Simulation summary

Compound & Case & Functional & Remark & Transition level above valence band of Si (-1/-2) [eV] & Transition level below conduction band of Si (-1/-2) [eV] & Transition level above valence band of amorphous SiO2 (-1/-2) [eV] & Transition level below conduction band of amorphous SiO2 (-1/-2) [eV] \\
\hline
near-interfacial V_Si center in a SiO$_2$-on-Si(110) stack & 6.7 Å into the Si from interface 1, Si coordination 4 & hybrid DFT (HSE06) & one site in one model; a nearby site is lower; a lower state of another sort isn't counted; this method missed its lab check & 0.92 & 0.20 & 4.47 & 3.00 \\